[r²SCAN] MoSi2 (I4/mmm, #139), cleavage along a (001) plane doped with Nb at Mo sites, C11b-type structure, Nb coverage 2.44 nm⁻² (1 per 4 in-plane primitive cells), neutral supercell, cut across a 1.33 Å interplanar gap, both faces Si-terminated (remark: not checked against measurements): change in the rigid work of separation per Nb atom (from the pure crystal's) = -0.12 eV, peak traction (in rigid separation) = 34.6 GPa, relative change in the peak traction (from the pure crystal's) = -2.1 %